Simulation summary

compound; system; theory; remark; Bader charge of the reacting Ti atom at the transition state [e]; Bader charge of the reacting Si atom at the transition state [e]; Bader charge of the reacting O atom at the transition state [e]
clean (100) surface of TiN; reaction SiPh(OMe)3 → SiPh(OMe)2* + OMe* (SiPh(OMe)3 = trimethoxy(phenyl)silane), A = 1.16 nm² per cell; r2SCAN+rVV10; crowded by its periodic images; 1.91; 3.16; -1.21